First-principles data

Crystal; System; Method; Remark; Result
bare tungsten(110); "reaction Ru(tmm)(CO)3 → C7H5O3Ru* + H* (by C-H scission; Ru(tmm)(CO)3 = tricarbonyl(trimethylenemethane)ruthenium) at a full inhibitor layer of acetic acid (bound by AcOH → C2H3O2* + ½ H2; 7.4 per nm²), lateral cell area 1.48 nm², under 10 Pa of gas"; transition-state theory on rev-vdW-DF2//r2SCAN+rVV10; "not checked against measurements; from a constrained structure, not a true saddle; the final products' energy is unknown; the inhibitors move aside, over an unknown barrier; with estimated vibrations"; "base-10 logarithm of the per-site net rate in s⁻¹ at 150 °C, assuming no competing reactions -60.7; base-10 logarithm of the per-site net rate in s⁻¹ at 250 °C, assuming no competing reactions -49.7; base-10 logarithm of the per-site net rate in s⁻¹ at 350 °C, assuming no competing reactions -42.3"
amorphous Al₂O₃ with 7.2×10¹⁴ OH/cm²; "reaction [C8H17S]* + Mo(CO)6 → [C8H17S]Mo(CO)5* + CO at a full inhibitor layer of 1-octanethiol (bound by OctSH + OH* → C8H17S* + H2O; 4.5 per nm²), lateral cell area 1.11 nm², under 10 Pa of gas"; transition-state theory on rev-vdW-DF2//r2SCAN+rVV10; "not checked against measurements; a higher saddle may lie on the way; an unconfirmed saddle; one patch of a glass that a learned potential made; the separated products may be too high; the slab has a lower form; with estimated vibrations"; "base-10 logarithm of the per-site net rate in s⁻¹ at 150 °C, assuming no competing reactions -30.2; base-10 logarithm of the per-site net rate in s⁻¹ at 250 °C, assuming no competing reactions -24.4; base-10 logarithm of the per-site net rate in s⁻¹ at 350 °C, assuming no competing reactions -20.4"
amorphous SiO2 with 4.1 OH per nm²; "reaction [C5H9O2]* + Mo(CO)6 → [C5H9O2]Mo(CO)5* + CO at a full inhibitor layer of pivalic acid (bound by tBuCOOH + OH* → C5H9O2* + H2O; 2.8 per nm²), less one molecule per cell,, 1.45 nm² cell, gas at 10 Pa"; transition-state theory on r2SCAN+rVV10; "not checked against measurements; an unconfirmed saddle; one patch of a glass that a learned potential made; the separated products may be too high; the slab has a lower form; with estimated vibrations"; "base-10 logarithm of the per-site net rate in s⁻¹ at 150 °C, assuming no competing reactions -8.5; base-10 logarithm of the per-site net rate in s⁻¹ at 250 °C, assuming no competing reactions -6.9; base-10 logarithm of the per-site net rate in s⁻¹ at 350 °C, assuming no competing reactions -5.7"
clean (100) surface of TiN; "reaction Zr(NMe2)4 → C8H23N4Zr* + H* (by C-H scission, with the H going to the surface's N; Zr(NMe2)4 = tetrakis(dimethylamido)zirconium), lateral cell area 1.16 nm², under 10 Pa of gas"; transition-state theory on r2SCAN+rVV10; "this method missed its lab check on sticking probabilities; the product can fall back, so it assumes a further step that takes 1 s; with estimated vibrations"; "base-10 logarithm of the per-site net rate in s⁻¹ at 150 °C, assuming no competing reactions -13.8; base-10 logarithm of the per-site net rate in s⁻¹ at 250 °C, assuming no competing reactions -11.5; base-10 logarithm of the per-site net rate in s⁻¹ at 350 °C, assuming no competing reactions -9.9; base-10 logarithm of the per-site net rate in s⁻¹ at 450 °C, assuming no competing reactions -8.7"
bare ruthenium(0001); "reaction Hf(NMe2)4 → Hf(NMe2)4* (between the inhibitors; Hf(NMe2)4 = tetrakis(dimethylamido)hafnium) at a full inhibitor layer of 1,2,4-triazole (bound by triazole → C2H3N3*; 3.8 per nm²), less one molecule per cell,, lateral cell area 1.57 nm², under 10 Pa of gas"; transition-state theory on r2SCAN+rVV10; "not checked against measurements; from a constrained structure, not a true saddle; the inhibitors move aside, over an unknown barrier; the product can fall back, so it assumes a further step that takes 1 s; the top may be a constrained point on the way into the layer; with estimated vibrations"; "base-10 logarithm of the per-site net rate in s⁻¹ at 150 °C, assuming no competing reactions 4.1; base-10 logarithm of the per-site net rate in s⁻¹ at 250 °C, assuming no competing reactions 1.0; base-10 logarithm of the per-site net rate in s⁻¹ at 350 °C, assuming no competing reactions -2.3"
amorphous Si3N4 with 4.3 NH2 and 4.3 NH per nm²; "reaction [C4H8O]* + Ru(dmbd)(CO)3 → [C4H8O]Ru(dmbd)(CO)2* + CO (Ru(dmbd)(CO)3 = tricarbonyl(2,3-dimethylbutadiene)ruthenium) at a full inhibitor layer of butanal (bound by butanal → C4H8O*; 0.9 per nm²), 1.16 nm² cell, gas at 10 Pa"; transition-state theory on ωB97M-V//r2SCAN+rVV10; "not checked against measurements; a spectator ligand has slipped on or left its metal; its edge-sharing tetrahedra may be unusually reactive; no saddle was found; one patch of a glass that a learned potential made; the products lie above the transition state; the slab has a lower form; with estimated vibrations"; "base-10 logarithm of the per-site net rate in s⁻¹ at 150 °C, assuming no competing reactions -20.0; base-10 logarithm of the per-site net rate in s⁻¹ at 250 °C, assuming no competing reactions -16.0; base-10 logarithm of the per-site net rate in s⁻¹ at 350 °C, assuming no competing reactions -13.4"
bare copper(111); "reaction RuO4 → RuO3* + O* at a full inhibitor layer of 3-hexyne (bound by hexyne → C6H9* + ½ H2; 2.7 per nm²), less one molecule per cell,, lateral cell area 1.48 nm², under 10 Pa of gas"; transition-state theory on rev-vdW-DF2//r2SCAN+rVV10; "not checked against measurements; the product can fall back, so it assumes a further step that takes 1 s; with estimated vibrations"; "base-10 logarithm of the per-site net rate in s⁻¹ at 150 °C, assuming no competing reactions 1.2; base-10 logarithm of the per-site net rate in s⁻¹ at 250 °C, assuming no competing reactions 1.1; base-10 logarithm of the per-site net rate in s⁻¹ at 350 °C, assuming no competing reactions 1.0"
bare molybdenum(110); "reaction Mo(CO)6 → Mo(CO)5* + CO* at a full inhibitor layer of isopropanol (bound by iPrOH → C3H7O* + ½ H2; 3.9 per nm²), less one molecule per cell,, lateral cell area 1.54 nm², under 10 Pa of gas"; transition-state theory on r2SCAN+rVV10; "not checked against measurements; from a constrained structure, not a true saddle; the inhibitors move aside, over an unknown barrier; with estimated vibrations"; "base-10 logarithm of the per-site net rate in s⁻¹ at 150 °C, assuming no competing reactions 4.2; base-10 logarithm of the per-site net rate in s⁻¹ at 250 °C, assuming no competing reactions 4.2; base-10 logarithm of the per-site net rate in s⁻¹ at 350 °C, assuming no competing reactions 4.1"
amorphous HfO2 with 6.7 OH per nm²; reaction O-H* + PCl3 → O-PCl2* + HCl, 1.19 nm² cell, gas at 10 Pa; transition-state theory on r2SCAN+rVV10; "this method missed its lab check on sticking probabilities; one patch of a glass that a learned potential made; other bonds change too; the adsorbed product is no minimum; with estimated vibrations"; "base-10 logarithm of the per-site net rate in s⁻¹ at 150 °C, assuming no competing reactions 1.7; base-10 logarithm of the per-site net rate in s⁻¹ at 250 °C, assuming no competing reactions 1.1; base-10 logarithm of the per-site net rate in s⁻¹ at 350 °C, assuming no competing reactions 0.7; base-10 logarithm of the per-site net rate in s⁻¹ at 450 °C, assuming no competing reactions 0.4"